First-principles data

PBEsol predicts that the (001) surface of Fe [Fm-3m] (8.5 Å film) (remark: doubtful) has an avg. NN distance r_NN of 2.355 Å, a z_max − z_min of the slab's atomic positions of 6.668 Å and a shortest interatomic distance of 2.342 Å.
PBEsol predicts that TiZr2N3(10-10) surface [P-3m1] (slab thickness = 5.5 Å) has a γ_surf of 2.87 J/m^2.
PBE gives CrKSbAsS7 [P1] a largest local magnetic moment (spin contribution) of 2.491 μB.
HSE06@PBE predicts that cubic gallium monophosphide(110) surface (slab thickness = 5.8 Å) has an ionisation energy of 5.81 eV. Experimentally, it has an ionisation energy of 5.98 eV (single crystal, (110) face, 1x1 surface).